Computed values

We ran PBEsol ΔSCF on r2SCAN+rVV10 geometries on a Ti atom (in Cl3Ti; bonded to 3 Cl, and to 2 O of the surface) of the adsorbed product of the step O-H* + TiCl4 → O-TiCl3* + HCl on hydroxylated monoclinic ZrO$_2$(-111) surface (4.5 bridging OH/nm²) (areal coverage of 0.75 per square nanometer) (remark: not checked against measurements; the product may have lower forms; less sure, as electrons probably drifted into a level that the hole pulls down; less sure for a transition metal in a compound) and found that its Ti 2p3/2 chemical shift referenced to the titanium atom bonded to 4 Cl in the free TiCl$_4$ molecule is -2.81 eV.